DFT results

PBEsol ΔSCF on r²SCAN+rVV10 geometries run on pristine molybdenum (110) substrate, surface Mo atom (bonded to 10 Mo, and to C of the adsorbate; level with the adsorbate-free surface's top heavy atom; one of 6 alike) beside reacted InMe3 (split into CH3In (on Mo) and 2 × CH3 (on Mo)), adsorbate coverage of 0.89 per nm² (remark: its lab check passed, but had no case like this; other products may be lower) finished: BE(Mo 3d5/2) relative to the Fermi edge with single-line experimental calibration = 227.73 eV, Mo 3d5/2 chemical shift referenced to the substrate's own Mo 3d5/2 line = -0.16 eV